{"formula": "α-cristobalite SiO2(101) with a surface NH2 density of 4.9 nm⁻²", "case": "etch step (*O)3Si(NH2) + HCl(g) → (*O)3SiCl + NH3(g) (HCl replacing NH2), computational cell spanning 1.63 nm² in the surface plane", "xc": "HSE06-D3(BJ)//r²SCAN+rVV10 with a CCSD(T) cluster correction", "remark": "not checked against measurements; a proton is already shared or passed in the adsorbed state; the surface is metastable, as it has a lower form", "adsorption energy E_ads before reaction (negative = exothermic) [eV]": -0.59}